Compound & Functional & Remark & 0 K thermochemical limit for the reaction [eV] \\
\hline
Br⁻ production by DEA to gas-phase FeOBr2 with FeOBr as the neutral fragment & r²SCAN-D4//ωB97X-D3(BJ) & not checked against measurements; the double hybrid and the other functionals disagree & -0.94 \\